First-principles data

Compound, Symmetry, System, Functional, p-type complexity factor N_v*K* at 600 K and p = 10¹⁹ cm⁻³, Maximum p-type power factor at 600 K (τ = 10 fs) [μW/(cm K²)], "(S²σ)_max for hole doping along the highest-PF axis (CRTA, τ = 10 fs, T = 600 K) [μW/(cm K²)]", "Best-to-worst-axis S²σ ratio at 600 K, at the hole concentration that maximizes the best-axis S²σ"
PbSn2GeTe4, "Cm, monoclinic", "temperature: 600, doping: 19", r2SCAN, 12.5, 72.3, 89.2, 1.7